| Crystal | Space group | Case | Functional | Remark | Conduction-band effective mass [m_e] |
|---|---|---|---|---|---|
| rhombohedral ordered K0.5Li0.5TaO3 | R32 | - | DFT-PBEsol | - | 0.48 |
| SnGeBi4Se8 | - | sheet | DFT (LDA) | - | 0.11 |
| pre-perovskite PbTiO3 | I4/m | -1% [110] uniaxial strain | DFT-PBE | - | 1.09 |
| BaSrTi2O6 | P4mm | - | DFT-r2SCAN | - | 0.68 |
| monoclinic InGa3Al2N6 | Cm | +2% [010] uniaxial strain | DFT-PBEsol | - | 0.19 |
| monoclinic KBiHf2O6 | C2/m | - | WC | - | 1.37 |
| TiSiO4 | P-6m2 | - | DFT-PBEsol | doubtful | 6.32 |
| monoclinic ordered Cd1.5Mg0.5SnO4 | Pm | under biaxial strain of +2% in the (100) plane, other dimensions fixed | PW91 | - | 0.16 |
| Ge3Si5 | Cm | +1.5% uniaxial strain along [100], other dimensions held | GFN1-xTB (tight binding) | doubtful | 0.29 |
| monoclinic ordered ScTa0.5Nb0.5O4 | C2 | at the lattice parameters of Y2TaNbO8 | DFT-PBE | - | 1.77 |
| orthorhombic MgZnSnO4 | Imma | - | DFT-PBEsol | - | 0.28 |
| trigonal K3BiSbCl9 | P3m1 | - | RPBE | - | 0.94 |